## In2AlAs3 (I-4m2), -1% uniaxial strain along [110]
r2SCAN meta-GGA results
remark: without LO-TO splitting
highest zone-center phonon frequency: 352 cm-1